DFT results

According to PBE0 with 17% exact exchange, ScSn₂NbO₆ in No. 7 (share: 17) has an energy gap Eg from PBE0 with a mixing parameter of 17% of 3.40 eV.